Calculated properties

Crystal & Symmetry & Functional & Remark & Formation energy from the elements [eV per atom] \\
\hline
PbSiC2 & Pmm2 & SevenNet-0 (machine-learned potential) & doubtful: it includes the strain energy of another functional's geometry & 0.8 \\
Ga3AlN3Sb & Pm & HSE06 & doubtful: it includes the strain energy of another functional's geometry & -0.3 \\
Nb6ZnBi2 & P-62m & r²SCAN+SOC & - & 0.1 \\
MgLi2SiSe4 & I-42m & HSE06 & - & -1.1 \\